1. 2H-NbS2: optB86b-vdW mass density 4.45 g cm⁻³, signed distance to the hull of all other phases (positive above) 9 meV per atom, total density of states (TDOS) at EF 0.96 per eV per atom [measured: density 4.41 g/cm³ (hexagonal)]